First-principles data

With r²SCAN, we obtain for ordered Si0.5Ge0.5 in Fmmm, No. 69 a V/N of 22.6 A^3/atom.

Calculations on Zn8InGa3Mg4 in P-1 with HISS yield a V/N of 17.6 A^3/atom.

With HISS, we obtain for SrInAlS4 in P4/nbm, No. 125 a V/N of 25.2 A^3/atom.

Calculations on Ni2Pd2Au3In2 in Cm, No. 8 with HSEsol yield a V/N of 15.4 A^3/atom.

Calculations on ScIr2As2 in Fmmm with r²SCAN yield a V/N of 17.2 A^3/atom.

Calculations on Sr2Sc2O5 in C2/m, No. 12 with r²SCAN yield a V/N of 14.7 A^3/atom.

Calculations on Sn2CGe in Pmc2_1, No. 26 with GGA-PBEsol yield a V/N of 21.4 A^3/atom.

Calculations on In2Te in C2/m with GGA-PBEsol yield a V/N of 29.4 A^3/atom.

Calculations on Ge3Si3C2 in Pmm2 with r²SCAN yield a V/N of 15.8 A^3/atom.

With PET-OMat-S+D3(BJ) (machine-learned potential), we obtain for antimony phosphide in R3m, No. 160 a V/N of 22.3 A^3/atom.

Calculations on Nb2As3 in C2/m, No. 12 with PET-OMAD-S (machine-learned potential) yield a V/N of 18.6 A^3/atom.

With PET-OMat-S (machine-learned potential), we obtain for Ti3Fe2Ga in P4/mmm a V/N of 13.9 A^3/atom.